First-principles data

Formula & System & Functional & Remark & Result \\
\hline
gaseous AlMe(OH2)⁺ & doublet, cation of: aqua(methyl)aluminium & ωB97X-D3(BJ) & - & zero-point energy correction 1.646 eV; lowest harmonic frequency 83 1/cm; max. harmonic vib. freq. 3826 1/cm \\
gaseous BH(OEt)⁺ & singlet, cation of: ethoxohydridoboron & ωB97X-D3(BJ) & - & zero-point energy correction 2.253 eV \\
gaseous WF2(OH)⁻ & triplet, anion of: difluoro(hydroxo)tungsten & ωB97X-D3(BJ) & - & zero-point energy correction 0.445 eV; lowest harmonic frequency 123 1/cm; max. harmonic vib. freq. 3682 1/cm \\
gaseous BCl2(NHMe)⁺ & doublet, cation of: dichloro(methylamino)borane & ωB97X-D3(BJ) & - & zero-point energy correction 1.637 eV \\
gaseous SOBr2 & name: thionyl bromide & ωB97X-D3(BJ) & - & zero-point energy correction 0.175 eV \\
gaseous MoOCl(OiPr)⁺ & doublet, cation of: chloro(isopropoxo)oxomolybdenum & ωB97X-D3(BJ) & - & zero-point energy correction 2.815 eV \\
gaseous AlH3(OH2)⁻ & doublet, in loosely held pieces, anion of: aquatrihydridoaluminium & ωB97X-D3(BJ) & the ion is at best metastable & zero-point energy correction 1.133 eV; lowest harmonic frequency 96 1/cm; max. harmonic vib. freq. 3789 1/cm \\
gaseous AlH2(NHMe)⁺ & doublet, cation of: dihydrido(methylamido)aluminium & ωB97X-D3(BJ) & - & zero-point energy correction 1.799 eV \\
gaseous AlMeI⁺ & singlet, cation of: iodo(methyl)aluminium & ωB97X-D3(BJ) & - & zero-point energy correction 1.008 eV; lowest harmonic frequency 123 1/cm; max. harmonic vib. freq. 3159 1/cm \\
gaseous Os(OH)3⁺ & triplet, cation of: trihydroxoosmium & ωB97X-D3(BJ) & - & zero-point energy correction 1.107 eV; lowest harmonic frequency 182 1/cm; max. harmonic vib. freq. 3747 1/cm \\
gaseous C3H8⁺ & doublet, cation of: propane & ωB97X-D3(BJ) & - & zero-point energy correction 2.681 eV \\
gaseous HC3N⁺ & doublet, cation of: cyanoacetylene & ωB97X-D3(BJ) & - & zero-point energy correction 0.714 eV; lowest harmonic frequency 206 1/cm; max. harmonic vib. freq. 3340 1/cm \\
gaseous SbO2⁻ & singlet, anion of: antimony dioxide & ωB97X-D3(BJ) & - & zero-point energy correction 0.119 eV \\
gaseous TaCl4(acac) & name: (acetylacetonato)tetrachlorotantalum & ωB97X-D3(BJ) & - & zero-point energy correction 3.242 eV \\
gaseous TiCl(OH)⁺ & doublet, cation of: chloro(hydroxo)titanium & ωB97X-D3(BJ) & - & zero-point energy correction 0.389 eV \\
gaseous SnCl2(NEt2)⁺ & singlet, in loosely held pieces, cation of: dichloro(diethylamido)tin & ωB97X-D3(BJ) & - & zero-point energy correction 3.897 eV \\